tetragonal SrRhSi6 (P4/mmm, No. 123) / hybrid DFT (HSE06) (remark: doubtful: it includes the strain energy of another functional's geometry) / E_form: -0.3 eV/atom